Calculated properties

formula, system, method, remark, "shortest O–Al distance between the molecule and the surface (O in the molecule, Al in the surface) [angstrom]", q_Bader of the adsorbed molecule [e]
amorphous Al2O3 slab terminated by 7.2 F per nm², "tricarbonyl(trimethylenemethane)ruthenium adsorbed, supercell area of 1.11 nm²", r2SCAN+rVV10, one patch of a glass that a learned potential made; the slab has a lower form, 2.02, 0.02